DFT results

r2SCAN+rVV10 predicts that an unsupported 8-cation-layer (011) slab cleaved from ferroelectric o-HfO2 (Pca21) (c-axis polarization, 5 H2O added to each side of the slab, in-plane cell area 37 Å²) (remark: not checked against measurements) has an average cation Bader charge in cation layer 7 (counted from the positive polar surface) of 2.66 e and an average cation Bader charge in cation layer 8 (counted from the positive polar surface) of 2.68 e.
r2SCAN+rVV10 predicts that a free-standing (101) film of 12 cation layers cut from polar orthorhombic (Pca21) ZrO2 (polar axis c, 1×2 cell, with 1 × (O²⁻ added on the positive face and O²⁻ taken off on the negative face) per 74 Å² cell) (remark: not checked against measurements) has an average cation Bader charge in cation layer 7 (counted from the positive polar surface) of 2.68 e, an average cation Bader charge in cation layer 8 (counted from the positive polar surface) of 2.68 e, an average cation Bader charge in cation layer 9 (counted from the positive polar surface) of 2.68 e, an average cation Bader charge in cation layer 10 (counted from the positive polar surface) of 2.68 e, an average cation Bader charge in cation layer 11 (counted from the positive polar surface) of 2.67 e and an average cation Bader charge in cation layer 12 (counted from the positive polar surface) of 2.60 e.
r2SCAN+rVV10 predicts that a free-standing (001) film of 12 cation layers cut from polar orthorhombic (Pca21) Hf0.5Zr0.5O2 (polar axis c, Hf and Zr in alternate planes, with 1 × (OH⁻ added on the positive face and H⁺ added on the negative face) per 26 Å² cell) (remark: not checked against measurements) has an average cation Bader charge in cation layer 7 (counted from the positive polar surface) of 2.67 e, an average cation Bader charge in cation layer 8 (counted from the positive polar surface) of 2.67 e, an average cation Bader charge in cation layer 9 (counted from the positive polar surface) of 2.67 e, an average cation Bader charge in cation layer 10 (counted from the positive polar surface) of 2.67 e, an average cation Bader charge in cation layer 11 (counted from the positive polar surface) of 2.67 e and an average cation Bader charge in cation layer 12 (counted from the positive polar surface) of 2.62 e.